Calculated properties

| Formula | Space group | Method | Density of electronic states g(E) within roughly 0.4 eV on either side of the Fermi level [states/eV per atom] | Γ-point frequency of the computational cell's topmost phonon branch [cm-1] |
|---|---|---|---|---|
| orthorhombic HfIr₂Pt | Cmmm, #65 | DFT-PBEsol | 0.508 | 196.1 |